{"compound": "Mg2ReNi6H9", "space_group": "P-31m, no. 162", "method": "DFT-r2SCAN", "heat of formation [eV atom⁻¹]": 0.02}